{"compound": "amorphous Ga-Zn oxide (Ga:Zn = 5:1)", "system": "O atom (bonded to 3 Ga and 1 Zn; to 2 Ga and 1 Zn without the defect; 2.07 Å from the defect) at an O vacancy (charge +2; the missing O was bonded to 3 Ga; nearest metals Ga at 2.0 Å, Ga at 2.1 Å, Ga at 2.7 Å, Ga at 2.9 Å and Ga at 3.3 Å)", "method": "HSE06 on r²SCAN geometries", "remark": "such values missed their lab check; a learned potential made the glass; includes a lasting rearrangement of the glass", "quadrupole coupling C_Q of ¹⁷O [MHz]": 5.07}
{"compound": "diffusion of the pair of substitutional S and a vacancy on Al sites along the Σ3 (111)[1-10] symmetric tilt grain boundary in CsCl-type IrAl", "method": "DFT-PBEsol", "remark": "not checked against measurements", "segregation energy from the same defect in bulk IrAl (negative if bound) [eV]": 0.30}
{"compound": "β-Si3N4(0001) with 6.0 NH2/nm² and 6.0 NH/nm²", "system": "band of the bend of NH bonded to two Si (the highest in wavenumber of 3 such; one mode per cell) at the reacting site after the step N-HfCl3* + NH3 → N-HfCl2(NH2)* + HCl (earlier: HfCl4 binds at N-H and loses Cl as HCl), supercell cross-section 1.5 nm²", "method": "r²SCAN+rVV10", "remark": "not checked against measurements; the product may have lower forms", "infrared intensity (per cell, field normal to the surface) [km/mol]": 0.0}
{"compound": "F occupying the oxygen site in amorphous 1:3:6 In-Ga-Zn oxide", "system": "mean over 4 sites with 3 Zn around the defect's anion", "method": "DFT-HSE06", "remark": "a learned potential made the glass; not checked against measurements; a lower hop is often missed; one hop doesn't show how mobile it is", "lowest single-hop barrier (charge +1, F moves to another place) [eV]": 1.52}
{"compound": "reaction TiF4(g) + 7/2 SiCl4(g) + 15/2 H2(g) → TiSi2(s) + SiHF3(g) + 1/2 SiF2(g) + 14 HCl(g)", "method": "rev-vdW-DF2", "remark": "this method missed its lab check, putting depositions too far uphill", "electronic reaction energy [eV]": 10.21, "reaction free energy with each gas at 1 bar (200 °C) [eV]": 7.39, "reaction free energy with each gas at 1 bar (300 °C) [eV]": 6.79, "reaction free energy with each gas at 1 bar (400 °C) [eV]": 6.19}
{"compound": "diffusion of the substitutional Ag–V_Ni complex along the [1-10]-axis Σ3 (111) symmetric tilt grain boundary of NiAl (CsCl type)", "method": "RPBE", "remark": "not checked against measurements", "segregation energy from the same defect in bulk NiAl (negative if bound) [eV]": -0.86}
{"compound": "the aqueous cleavage of the Ge-Ge bond of Ge(GeH3)(OH)F-GeH3 (a cluster model of germanium) by water", "system": "3 further explicit waters, in pure water, associative path", "method": "PBE0-D3(BJ)/SMD//B3LYP-D4", "remark": "this method missed its lab check; the change with temperature is unreliable; ωB97M-V's barriers for Ge and SiGe are far above those from measured etch rates", "log10 of the Eyring rate per bond in s⁻¹ (80 °C, in pure water)": -8.3, "log10 of the Eyring rate per bond in s⁻¹ (160 °C, in pure water)": -6.0}
{"compound": "ZrHfO4", "space_group": "Pc", "system": "La_Zr–V_O pair, O position, neighbour shell 1 Hf + 2 Zr averaging 2.11 Å, spin moment 1 μB at q = +2, 0 μB at q = +1", "method": "DFT-r2SCAN", "remark": "one charge would lose its carrier to a band; from an extrapolated curve; such values missed their lab check", "relaxation energy (charge +2, from the geometry of charge +1) [eV]": 0.89, "Huang Rhys factor (charge +2, from the geometry of charge +1)": 29}